DFT results

compound & system & method & remark & quadrupole coupling C_Q of ¹⁷O [MHz] \\
\hline
InGaZnO4 with an amorphous structure & O atom (bonded to 2 In and 1 Zn; 3.45 Å from the defect) at an O vacancy holding one H (charge +1; as H on metal; the missing O was bonded to 1 In, 2 Ga and 1 Zn; nearest metals Ga at 1.8 Å, Zn at 2.1 Å, In at 2.3 Å, Ga at 2.3 Å and Ga at 3.4 Å) & HSE06 on r2SCAN geometries & such values missed their lab check; a learned potential made the glass & 5.08 \\